Computed values

formula; space group; system; theory; remark; result
HfNi4Al3; P4/mmm; Pb substituting for Al (site 3 of 3), 1 in 12; PBEsol; -; density of states within about 0.4 eV of the Fermi level 0.531 states/eV per atom
Ru7Ni3; P-6m2; Pt substitutional on Ru (Pt_Ru) (site 4 of 4), doped with 4.76% platinum; r2SCAN; -; "density of states within about 0.4 eV of the Fermi level 1.018 states/eV per atom; spin polarisation near the Fermi level -29.96 %; net spin moment of the cell 6.687 μB; largest spin moment on one atom 0.818 μB"
In2GaAlP4; I-42m; -; r2SCAN; -; "lattice constant a 5.668 Å; lattice constant c 11.40 Å"
β-lutetium disilicate; -; Ag substitutional on Lu (Ag_Lu), site fraction 1/6; r²SCAN+rVV10; -; "net spin moment of the cell 2 μB; largest spin moment on one atom 0.808 μB"
KMnCO3F; P-6c2; -; HSE06; not the ground state; "lattice constant a 5.161 Å; lattice constant c 8.482 Å"
TaMo2; Fd-3m; -; PBEsol+DMFT; -; "largest lasting moment of a d shell in the paramagnet 0.090 μB; largest instantaneous moment of a d shell 1.752 μB; mass enhancement of the quasiparticles 1.068"
Rb2K2HgP2; R-3m; S substitutional on P (S_P), site fraction 1/8; mTASK; -; largest spin moment on one atom 0.071 μB
LuFeNO; P4/mmm; (110) facet, 9.2 Å slab; PBEsol; -; surface energy 0.85 J/m2
SnGe2; Imma; (001) facet, H-passivated thin film, t = 6.0 Å; PBEsol; -; electron affinity 3.73 eV
MoPt5; P-62m; (10-10) surface, 4.1 Å film; HSE06; -; calculated band gap 0.00 eV
Ag2TeSeS; Cm; -; PET-OMat-S (machine-learned potential); -; volume 26.5 Å³/atom
CaPdCuZn; R3m; (11-20) facet, 8.5 Å slab; r²SCAN+D3(BJ); -; surface energy 1.35 J/m2
Sc2TaC2; C2/c; -; PET-OMat-S (machine-learned potential); -; bulk modulus 126 GPa
BrCl; Cmcm; -; r²SCAN+D3(BJ); -; "lattice constant a 6.458 Å; lattice constant b 4.610 Å; lattice constant c 7.700 Å; density 3.342 g/cm³; mean distance to the nearest neighbour 2.395 Å; mean distance from Cl to its 2 nearest neighbours 2.395 Å"
Ti4MoC4; I4/m; -; PBEsol; -; lowest optical phonon at the zone centre (negative if imaginary) 184.3 cm⁻¹
Sr3MnN3; P6_3/m; (0001) facet, 10.4 Å slab; HSE06; doubtful: it includes the strain energy of another functional's geometry; surface energy 0.58 J/m2
YWN3; Pmc2_1; -; HSE06; -; "lattice constant a 3.573 Å; lattice constant b 5.930 Å; lattice constant c 6.052 Å; density 8.152 g/cm³; mean distance to the nearest neighbour 1.936 Å; shortest distance between two atoms 1.797 Å"
Cs4IrO4; C2/m; -; PBEsol; -; formation energy -1.24 eV/atom
SbGaO2Se; P4mm; -; MACE-MPA-0 (machine-learned potential); -; volume 17.0 Å³/atom
Ag9Cu; Pmmm; -; PET-OMat-S (machine-learned potential); without LO-TO splitting; highest zone-center phonon frequency 159 cm-1
ScAuGa; P6_3/mmc; -; PET-OMat-S (machine-learned potential); -; lowest optical phonon at the zone centre (negative if imaginary) -43.75 cm⁻¹
TiV3O8; Immm; -; r2SCAN; -; "density of states within about 0.4 eV of the Fermi level 0.440 states/eV per atom; spin polarisation near the Fermi level 99.79 %; largest spin moment on one atom 1.082 μB; energy of mixing from VO2 and TiO2 in the P42/mnm structure 21.20 meV/atom"
YNiSiN; P4/nmm; (100) facet, 7.2 Å slab; r²SCAN+rVV10; -; density of states within about 0.2 eV of the Fermi level 0.549 states/eV per atom
Ca3Ni2Sn4; C2/m; (010) facet, 4.6 Å slab; PBEsol; -; surface energy 0.92 J/m2
ScCo2In; P4/mmm; neutral Sc-on-In antisite, 32-atom cell, from the pure elements; HSE06; doubtful: it includes the strain energy of another functional's geometry; formation energy -0.80 eV
Na2Li2SnO4; P-1; -; PBEsol; doubtful: it relaxed to a cell whose proportions differ from the given one's by over 8%; volume 11.9 Å³/atom
Ca2MgO3; Immm; (001) facet, 4.9 Å slab; LDA; -; ionization energy 3.46 eV
TiPd2Zn; I4/mmm; vanadium substitutional on Ti, site fraction 1/8; HSE06; doubtful: the cells may be in different spin or electronic states, so their differences needn't come from the stated change; spin polarisation near the Fermi level -0.68 %
ZrCd3; Pm-3m; -; r²SCAN+D3(BJ)-ATM; -; density of states within about 0.4 eV of the Fermi level 0.717 states/eV per atom
VNbW2O10; P4mm; neutral vanadium on the W site, 28-atom simulation cell, with respect to the elemental phases; vdW-DF-cx; doubtful: it includes the strain energy of another functional's geometry; formation energy -1.93 eV
HfV2Mo3Si3; Amm2; -; r2SCAN; -; "density 8.121 g/cm³; mean distance to the nearest neighbour 2.511 Å; lattice constant a 3.248 Å; lattice constant b 11.99 Å; lattice constant c 6.850 Å; mean distance from Hf to its 11 nearest neighbours 2.830 Å"
Ru3GaAl2; Cmmm; neutral Ru vacancy (next to 6 Al and 2 Ga), 24-atom cell, from the pure elements; vdW-DF-C09; doubtful: it includes the strain energy of another functional's geometry; formation energy 1.56 eV